DFT results

Bi5 S3 Sb1 Te6 (Cm), ultrathin sheet, number of layers: 1; HISS+SOC (remark: doubtful); ionization potential: 5.5 eV
(11-20)-oriented Au1 Cu1 Ga2 O4 surface (P-6m2), 6.0 Å thick; HISS+SOC; ionization potential: 5.4 eV